First-principles data

Crystal  Symmetry  Method  Result
LiPrGe2  Pnma  DFT (r2SCAN)  C44 54.3 GPa; C55 39.4 GPa; C66 62.5 GPa
Au3Zn4  R-3m  DFT (r2SCAN)  ħω_p 6.96 eV; √⟨v_F²⟩ 11.0 ×10⁵ m/s; product of electrical resistivity ρ and carrier mean free path λ 11.9 ×10⁻¹⁶ Ω m²; minimum unscreened plasma frequency 5.72 eV; Drude plasma energy (maximum over directions) 7.51 eV; ρλ product along the best axis 10.7 ×10⁻¹⁶ Ω m²
NaLa2PaO6  R3  r2SCAN shifted to the HSE06 gap  refractive index in the long-wavelength limit 1.91; optical permittivity ε_opt 3.65; refractive index at 589 nm 1.94; long-wavelength refractive-index anisotropy 0.030; birefringence at a wavelength of 589 nm 0.031; Abbe no. 41
AgCoPO4  P-1  r2SCAN+U  magnetic moment 0.0 μB per atom